Simulation summary

r2SCAN+rVV10 run on Ru(0001) with a (2×2) overlayer of 0.25 ML O in hcp hollow sites, MoO2Cl2 adsorbed on a full inhibitor layer of aniline (bound by aniline → C6H6N* + ½ H2; 4.0 per nm²), cell footprint 1.76 nm² finished: minimum interatomic distance between Mo of the adsorbed molecule and H of the inhibitor layer = 2.99 Å, height of the precursor Mo atom above the topmost heavy atom of the undisturbed layer = 0.6 Å, sum of the Bader net atomic charges over the adsorbed molecule = -0.35 e
r2SCAN+rVV10 run on clean molybdenum (110) surface, MoO2Cl2 adsorbed on a full inhibitor layer of octylphosphonic acid (bound by OctPO3H2 → PC8H18O3* + ½ H2; 5.9 per nm²), cell footprint 1.54 nm² finished: minimum interatomic distance between Mo of the adsorbed molecule and H of the inhibitor layer = 3.05 Å, height of the precursor Mo atom above the topmost heavy atom of the undisturbed layer = 3.0 Å, sum of the Bader net atomic charges over the adsorbed molecule = -0.29 e
r2SCAN+rVV10 run on bare TiN(100) surface, MoO2Cl2 adsorbed on a full inhibitor layer of butylsilane (bound by SiH3(nBu) → SiC4H11* + ½ H2; 5.6 per nm²), less one molecule per cell,, cell footprint 1.78 nm² (remark: it binds more strongly between the inhibitors) finished: minimum interatomic distance between Mo of the adsorbed molecule and H of the inhibitor layer = 3.34 Å, height of the precursor Mo atom above the topmost heavy atom of the undisturbed layer = 0.9 Å, sum of the Bader net atomic charges over the adsorbed molecule = -0.19 e
r2SCAN+rVV10 run on bare W(110), MoOF4 adsorbed on a full inhibitor layer of butanethiol (bound by BuSH → C4H9S* + ½ H2; 6.1 per nm²), 1.48 nm² cell (remark: the adsorbed precursor is ionized, so this holds only at about one per cell) finished: minimum interatomic distance between Mo of the adsorbed molecule and H of the inhibitor layer = 2.79 Å, height of the precursor Mo atom above the topmost heavy atom of the undisturbed layer = 2.6 Å, sum of the Bader net atomic charges over the adsorbed molecule = -0.61 e